[LDA] trigonal YScInN3 (P3m1): effective mass of electrons = 0.47 mₑ
[rev-vdW-DF2] rhombohedral GeAl2Te4 (R-3m): density of states within about 0.2 eV of the Fermi energy = 0.487 states/eV per atom
[RPBE] cubic Ba2ZrSnO6 (Fm-3m), uniaxial strain ε = +0.75% along [111] (remark: doubtful): harmonic mean of the directional hole effective masses = 1.197 mₑ
[PBE+D3(BJ)] trigonal W3ReS5Se3 (P3m1): atomic volume = 18.3 Å³ per atom
[SevenNet-l3i5 (machine-learned potential)] orthorhombic Al3InSb2As2 (Pmm2): bulk modulus B_0 = 53 GPa
[SevenNet-l3i5 (machine-learned potential)] NiAs-type manganese selenide (P63/mmc), +3% isotropic strain within the (0001) plane: E_strained − E_unstrained = 12.61 meV atom⁻¹, mean in-plane normal stress in the tension-positive convention = 3.492 GPa
[LAK] rhombohedral Cd2BiTaO6 (R-3), -2% isotropic strain within the (0001) plane: computed E_g^dir = 2.730 eV
[revPBE] monoclinic Pb3ZrTi2O9 (Pm), +0.75% isotropic strain within the (001) plane (remark: doubtful): harmonic mean of the directional hole effective masses = 0.552 mₑ
[PBE] orthorhombic lanthanum tantalate, (001) in-plane biaxial strain of -3.6%, no out-of-plane cell relaxation: mean nearest-neighbour distance = 2.007 Å, minimum first-shell distance around Ta = 1.889 Å, longest Ta bond length in the first coordination shell = 2.131 Å
[PBE] rhombohedral BiMn2ScO6 (R3): maximum local spin moment = 4.039 Bohr magnetons
[LDA] tetragonal antimony trioxide (Sb2O3) (P42/mcm) (remark: doubtful): density of states within about 0.2 eV of the Fermi energy = 0.127 states/eV per atom
[PET-OMAD-S (machine-learned potential)] cubic CdPt2 (Fd-3m): lowest ω_opt(Γ) (< 0 if imaginary) = -56.53 cm-1